compound, system, method, average cobalt–carbon bond length [Å], min. intermol. H-H dist. [Å], shortest intermolecular C···H distance [Å], min. intermol. C-C dist. [Å]
solid Co(C15H23Si2)2 (C15H23Si2 has SMILES C[Si](C)(C)c1cc([Si](C)(C)C)[c-]2ccccc12), 4 formula units per primitive cell of the P21/c molecular crystal, rev-vdW-DF2, 2.125, 2.13, 2.79, 3.49